Q: What does RPBE on rescaled r²SCAN geometries give for P bound to a monovacancy in cubic tungsten (W) (space group Im-3m, no. 229) (relative to the vacancy-free host, P adjacent to 14 W, PH3 as P source and H2 as by-product) (remark: not checked against measurements)?
A: The solution energy without ZPE correction is 1.47 eV and the energy of solution corrected for zero-point vibrations using r2SCAN frequencies is 1.26 eV.

Q: What does r²SCAN+rVV10 give for AlCl3 adsorbed on a full inhibitor layer of butanethiol (bound by BuSH → C4H9S* + ½ H2; 5.7 per nm²) on bare (0001) face of ruthenium (slab cell with a surface area of 1.57 nm²)?
A: The nearest-neighbor distance from the molecule's Al to inhibitor C is 2.50 Å, the height of the precursor Al atom above the topmost heavy atom of the undisturbed layer is 1.8 Å and the q_Bader of the adsorbed molecule is 0.01 e.

Q: What does r²SCAN-D4//ωB97X-D3(BJ) give for dissociative ionization of gaseous SeO2Cl2 into SeOCl2 + O⁺ + 2 e⁻ by electron impact (remark: not checked against measurements)?
A: The thermochemical onset at 0 K is 15.99 eV.

Task: estimate the optB88-vdW//rev-vdW-DF2 result for the reaction AlCpCl2* → AlCpCl* + Cl* on Al/Co-terminated CoAl(110) (remark: the same calculation in rev-vdW-DF2 missed its lab check).
Answer: activation energy (Ea) relative to the adsorbed reactant state 0.10 eV and transition-state energy referenced to the vapor-phase reactant -2.90 eV

Task: estimate the hybrid DFT (HSE06) result for V_O defect in the interface region of HfO2 on Ge(001) (0.4 Å into the amorphous HfO2 from interface 1, the upper (001) face of Ge against HfO2, total charge +1, reaction: H in the O vacancy → the vacancy + H on a nearby anion) (remark: one path at one site in one model; may include a change elsewhere in the stack; not checked against measurements).
Answer: forward activation energy 0.71 eV, barrier height for the reverse reaction 2.12 eV and energy of reaction (final minus initial state) -1.41 eV

Task: estimate the r²SCAN-D4/SMD//B3LYP-D4 result for Si–Si scission by aqueous N(CH3)4⁺/OH⁻ in SiH2(SiH3)-SiH3 (Si cluster model) (extra explicit H2O: 3, etchant: 1 mol/L, preassociated, mechanism: associative) (remark: this method missed its lab check).
Answer: ΔG‡(25 °C, largest rise from reactants or any earlier minimum) 59.7 kJ/mol and log10 of the Eyring rate constant per bond (s⁻¹) at 25 °C and 1 M preassociated etchant 2.3

Task: estimate the DFT (r2SCAN) result for an extra Cs atom in organosilicate glass (SiCOH) with CH2 as a quarter of its bridges (charge +1, mean over cells) (remark: the glass is a bond-switching model).
Answer: Bader charge of cesium (Cs) at the beginning of the diffusion hop 0.93 e, N↑ − N↓ in the initial state of migration 0 μ_B, nearest-neighbor distance of Cs in the initial state of migration 3.00 Å and network deformation energy of the glass in the initial configuration of the diffusion hop 0.21 eV

Q: What does HSE06 on r²SCAN+rVV10 geometries give for Al-doped Pbcn HfO2 (6.25 cat.% Al) with compensating O vacancies on 1.56% of O sites (in-plane cell vectors of the polar phase's (111) plane scaled by +2% biaxial strain, own orientation of lowest energy, one special quasi-random Hf30Al2O63 cell) (remark: not checked against measurements)?
A: The E_HOMO − E_HOMO(polar Pca2_1 film), anion-aligned is -0.23 eV and the ΔE_CBM vs polar Pca21 film (anion alignment) is 0.08 eV.

Q: What does CCSD(T)//ωB97X-D3(BJ) give for the gas-phase electron-impact dissociative ionization e + TeO2Br → TeOBr⁺ + O + 2e (remark: not checked against measurements)?
A: The thermochemical onset at 0 K is 11.33 eV.

Task: estimate the PBE0-D3(BJ)/SMD//B3LYP-D4 result for Ge–Si bond oxidation in GeH(SiH3)F-SiH3 (SiGe model cluster) by aqueous HO2⁻ (3 additional explicit water molecules, 1 M etchant, stepwise oxidation) (remark: this method missed its lab check; the vibrations don't confirm a saddle).
Answer: Gibbs energy of the second transition state relative to the separated reactants (Si-O forms and Ge-O breaks, 25 °C) 24.9 kJ/mol

Task: estimate the a collision-limit estimate on PBE0-D3(BJ) result for the gas-phase reaction Ti(C5Me5)Br3 → Ti(C5Me5)Br2 + Br (remark: not checked against measurements; the functionals disagree widely).
Answer: upper bound on log10(k∞/s⁻¹) at 200 °C -15.3, upper bound on log10(k∞/s⁻¹) at 300 °C -9.7 and upper bound on log10(k∞/s⁻¹) at 400 °C -5.8

Task: estimate the DFT (r2SCAN) result for an O atom (neighbours Ga at 1.89 Å (which has 3 O), Zn at 1.93 Å (4 O), In at 2.11 Å (5 O); 3.18 Å from the defect) at an O vacancy (charge 0; the missing O was bonded to 2 In, 1 Ga and 1 Zn; nearest metals Zn at 1.7 Å, Ga at 1.7 Å, In at 2.6 Å, In at 3.0 Å and In at 3.7 Å) in amorphous phase of In-Ga-Zn-O with 3:2:1 cation stoichiometry (remark: not checked against measurements; a learned potential made the glass; with the core hole its sign may differ).
Answer: initial-state oxygen 1s core-electron binding energy minus its mean value in the film without defects -0.37 eV and initial-state O 1s core-level shift (CLS) from the same atom's binding energy in the pristine structure -0.25 eV

Task: estimate the optB88-vdW on rev-vdW-DF2 geometries result for an ordered monolayer of the carboxylic acid C5H10O2 (R-COOH → RCOO* + H*, R = butyl, H* on a surface anion) on clean (001) surface of monoclinic WO3 (packing density 1.84 molecules/nm², 1 per supercell) (remark: not checked against measurements; protons moved, so the layer isn't quite the equation's product).
Answer: reaction energy per molecule relative to the uncoated surface and gas-phase molecules (negative = favorable) -1.80 eV

Task: estimate the rev-vdW-DF2 result for a bilayer of α-In2Se3 (fourfold side up) on α-In2Se3 (fourfold side down) sliding from AbBcA BaCcB to AbBcA CbAaC stacking (under a vertical pressure of 0.5 GPa, sites lettered from the bottom, anions in capitals) (remark: not checked against measurements; a layer's own planes slip at some shifts, so it may keep its form only by symmetry).
Answer: cell parameter a (kept at the isolated-layer value) 4.057 Å, change in electrostatic potential difference across the slab (vacuum above minus vacuum below) -75.8 mV and switchable 2D polarization (half the absolute change in out-of-plane dipole moment per unit area) 0.336 pC/m

Task: estimate the DFT (r2SCAN) result for a Zn atom (bonded to 4 O; to 5 O without the defect; 2.24 Å from the defect) at an O vacancy (charge 0; the missing O was bonded to 2 In and 1 Zn; nearest metals In at 1.4 Å, In at 2.1 Å, Zn at 2.2 Å, In at 3.2 Å and Zn at 3.3 Å) in amorphous phase of In-Ga-Zn-O with 5:1:3 cation stoichiometry (remark: such values missed their lab check; a learned potential made the glass).
Answer: QCC C_Q for Zn-67 -25.6 MHz and quadrupolar asymmetry parameter ηQ 0.51

Task: estimate the HSE06-D3//r²SCAN+rVV10 result for H2 on 4H-SiC(0001) terminated by one OH group per surface Si atom (non-dissociative adsorption, θ = 1.02 nm⁻²) (remark: not checked against measurements; an idealized termination).
Answer: adsorbate binding energy Eb (more negative = stronger binding) -0.06 eV